Simulation summary

| Crystal | Space group | Case | Theory | Volume [Å³/atom] |
|---|---|---|---|---|
| Mg2BeHgZn2Te6 | C2 | - | PET-OMAD-S (machine-learned potential) | 29.5 |
| Li4H2O2BrCl | Pm | - | DFT-PBEsol | 11.8 |
| Sr2Y2AgAuSe6 | Amm2 | - | HISS | 25.6 |
| MgLa2GeO6 | R-3 | at 20 GPa | hybrid DFT (HSE06) | 10.6 |
| ZnTaPt2 | Pmm2 | - | PET-OMAD-S (machine-learned potential) | 15.2 |
| MgNiO2 | Pmmm | uniaxially strained by -1.5% along [001] | hybrid DFT (HSE06) | 9.1 |
| BS | Fmm2 | - | rVV10 | 14.0 |
| Y6LuScO2 | Fm-3m | - | DFT (r2SCAN) | 23.5 |